Simulation summary

Formula & Case & Functional & Remark & Segregation energy from a substitutional site in bulk Ir (negative if bound) [eV] \\
\hline
Ta segregated at the Σ7 (321)[-111] symmetric tilt grain boundary in fcc Ir & one solute per 0.83 nm² of GB, occupying the Ir site that is most compressed & DFT-r2SCAN & this method missed its lab check & 0.10 \\